First-principles data

When the aqueous deprotonation with ligand loss [Mn(C4H5O6)(H2O)4]⁺ → [Mn(C4H4O6)(H2O)3] + H2O + H⁺ (ligand, in any protonation state: L-tartrate) is calculated with r2SCAN-D4/SMD//B3LYP-D4 with 12 explicit outer waters (remark: the same calculation in ωB97M-V/SMD missed its lab check; the method's mean absolute error on like measurements is 2.6 log units), the pKa at 25 °C is 3.9.
When the reaction [Co(CH2N5)2(H2O)4] ⇌ [Co(CH2N5)2(OH)(H2O)]⁻ + 2 H2O + H⁺ in aqueous solution (ligand, in any protonation state: 5-aminotetrazolate) is calculated with PBE0-D3(BJ)/SMD//B3LYP-D4 with no outer waters and a literature proton hydration energy (remark: the same calculation in ωB97M-V/SMD missed its lab check; the method's mean absolute error on like measurements is 4.1 log units), the pKa at 25 °C is 8.5.
We ran ωB97M-V/SMD//B3LYP-D4 with 12 explicit outer waters on the aqueous equilibrium [Y(C2H4NO2)(H2O)6]²⁺ ⇌ [Y(C2H4NO2)(OH)(H2O)5]⁺ + H⁺ (ligand, in any protonation state: glycinate) (remark: this method missed its lab check; the method's mean absolute error on like measurements is 1.6 log units) and found that its pKa at 25 °C is 7.4 and its standard Gibbs energy of reaction at 25 °C is 42.4 kJ/mol.
When the aqueous equilibrium [Sc(C4H4O6)(H2O)4]⁺ ⇌ [Sc(C4H3O6)(H2O)4] + H⁺ (ligand, in any protonation state: L-tartrate) is calculated with r2SCAN-D4/SMD//B3LYP-D4 with 12 explicit outer waters (remark: the same calculation in ωB97M-V/SMD missed its lab check; the method's mean absolute error on like measurements is 2.6 log units), the pKa at 25 °C is 1.0.
When the aqueous equilibrium [Sn(C3H2O4)(OH)2(H2O)2] ⇌ [Sn(C3H2O4)(OH)3(H2O)]⁻ + H⁺ (ligand, in any protonation state: malonate) is calculated with ωB97M-V/SMD//B3LYP-D4 with 12 explicit outer waters plus a DLPNO-CCSD(T) correction found without them (remark: the same calculation in ωB97M-V/SMD missed its lab check; the method's mean absolute error on like measurements is 1.9 log units), the pKa at 25 °C is 4.5.
When the dissociation of [Ga(C3H4N2)2(H2O)4]³⁺ into [Ga(C3H4N2)2(OH)(H2O)3]²⁺ and H⁺ in water (ligand, in any protonation state: imidazole) is calculated with LC-ωPBE-D3(BJ)/SMD//B3LYP-D4 with no outer waters and a literature proton hydration energy (remark: the same calculation in ωB97M-V/SMD missed its lab check; the method's mean absolute error on like measurements is 4.1 log units), the pKa at 25 °C is -0.5.
We ran PBE0-D3(BJ)/SMD//B3LYP-D4 with no outer waters and a literature proton hydration energy on the aqueous deprotonation with ligand loss [La(HO2)2(H2O)5]⁺ → [La(HO2)2(OH)(H2O)3] + H2O + H⁺ (ligand, in any protonation state: peroxide) (remark: the same calculation in ωB97M-V/SMD missed its lab check; the method's mean absolute error on like measurements is 4.1 log units) and found that its pKa at 25 °C is 13.9.
We ran ωB97M-V/SMD//B3LYP-D4 with 12 explicit outer waters plus a DLPNO-CCSD(T) correction found without them on the dissociation of [Bi(C2O4)(H2O)6]⁺ into [Bi(C2O4)(OH)(H2O)3], 2 H2O and H⁺ in aqueous solution (ligand, in any protonation state: oxalate) (remark: the same calculation in ωB97M-V/SMD missed its lab check; the method's mean absolute error on like measurements is 1.9 log units) and found that its pKa at 25 °C is 5.2.
We ran DLPNO-CCSD(T)/CBS//B3LYP-D4 plus ωB97M-V/SMD solvation with no outer waters and a literature proton hydration energy on the dissociation of [Co(C2H8N2)(H2O)4]³⁺ into [Co(C2H8N2)(OH)(H2O)3]²⁺ and H⁺ in water (ligand, in any protonation state: ethylenediamine) (remark: the same calculation in ωB97M-V/SMD missed its lab check; the method's mean absolute error on like measurements is 4.4 log units) and found that its pKa at 25 °C is -3.8.
We ran ωB97M-V/SMD//B3LYP-D4 with 12 explicit outer waters on [As(C4H4O6)(OH)] = [As(C4H3O6)(OH)]⁻ + H⁺ in aqueous solution (ligand, in any protonation state: L-tartrate) (remark: this method missed its lab check; the method's mean absolute error on like measurements is 1.6 log units) and found that its pKa at 25 °C is 4.8 and its standard Gibbs energy of reaction at 25 °C is 27.5 kJ/mol.
We ran LC-ωPBE-D3(BJ)/SMD//B3LYP-D4 with no outer waters and a literature proton hydration energy on the aqueous equilibrium [Hg(C2O4)(H2O)3] ⇌ [Hg(C2O4)(OH)(H2O)]⁻ + H2O + H⁺ (ligand, in any protonation state: oxalate) (remark: the same calculation in ωB97M-V/SMD missed its lab check; the method's mean absolute error on like measurements is 4.1 log units) and found that its pKa at 25 °C is 1.5.
When the aqueous equilibrium [Mn(C2H7NO)(H2O)4]²⁺ ⇌ [Mn(C2H7NO)(OH)(H2O)3]⁺ + H⁺ (ligand, in any protonation state: ethanolamine) is calculated with PBE0-D3(BJ)/SMD//B3LYP-D4 with no outer waters and a literature proton hydration energy (remark: the same calculation in ωB97M-V/SMD missed its lab check; the method's mean absolute error on like measurements is 4.1 log units), the pKa at 25 °C is 12.1.